According to DFT (PBEsol), Fe<sub>6</sub>CoPt (P4/mmm, no. 123) (+1% biaxial strain in the (001) plane, other dimensions held) (remark: doubtful) has an energy relative to the unstrained structure of 2.926 meV/atom.
At the PBE+D3(BJ) level, MgSn<sub>3</sub>O<sub>4</sub> (Cm, no. 8) (+2.4% uniaxial strain along [001], other dimensions held) shows an energy relative to the unstrained structure of 1.949 meV/atom and a tension-positive uniaxial stress of 1.528 GPa.
At the PET-OMAD-S (machine-learned potential) level, zinc-blende mercuric selenide (F-43m, no. 216) (+4.5% biaxial strain in the (001) plane, other dimensions held) shows an energy relative to the unstrained structure of 34.15 meV/atom and an avg. in-plane stress (+ = tension) of 3.818 GPa.
According to PET-OMat-S (machine-learned potential), Y<sub>2</sub>AlSi<sub>2</sub> (Immm, no. 71) (+0.75% biaxial strain in the (001) plane) has an energy relative to the unstrained structure of 1.161 meV/atom and an avg. in-plane stress (+ = tension) of 1.245 GPa.
According to PET-OMat-S (machine-learned potential), BaBiO2Cl (Cmcm) (+2% biaxial strain in the (001) plane) has an energy relative to the unstrained structure of 4.013 meV/atom and an avg. in-plane stress (+ = tension) of 1.299 GPa.
According to PET-MAD-S 1.6 (machine-learned potential), TlBiSeTe (R3m, no. 160) (-3% biaxial strain in the (0001) plane, other dimensions held) has an energy relative to the unstrained structure of 14.49 meV/atom and an avg. in-plane stress (+ = tension) of -2.471 GPa.
According to DFT (r2SCAN), Li5NCl2 (R-3m) (+0.75% uniaxial strain along [1-100]) has an energy relative to the unstrained structure of 0.188 meV/atom and a tension-positive uniaxial stress of 0.587 GPa.
At the revTPSS level, LiAgSe (P4/nmm, no. 129) (+2% biaxial strain in the (001) plane) shows an energy relative to the unstrained structure of 2.099 meV/atom and an avg. in-plane stress (+ = tension) of 1.544 GPa.
According to DFT (PBE), Pb<sub>3</sub>Zr<sub>2</sub>TiO<sub>9</sub> (Amm2, no. 38) (-1.5% biaxial strain in the (001) plane) has an energy relative to the unstrained structure of 5.513 meV/atom and an avg. in-plane stress (+ = tension) of -4.034 GPa.
According to DFT-LDA, In<sub>5</sub>GaP<sub>6</sub> (Pm, no. 6) (-1.5% uniaxial strain along [010]) has an energy relative to the unstrained structure of 1.684 meV/atom and a tension-positive uniaxial stress of -1.486 GPa.
According to revTPSS, cubic BaTiO3 (Pm-3m) (+1.5% shear strain between [110] and [001]) has an energy relative to the unstrained structure of 1.156 meV/atom and a shear stress of 1.884 GPa.
At the DFT (PBE) level, CuAu-ordered copper indium sulfide (P-4m2, no. 115) (+2% uniaxial strain along [100]) shows an energy relative to the unstrained structure of 1.643 meV/atom.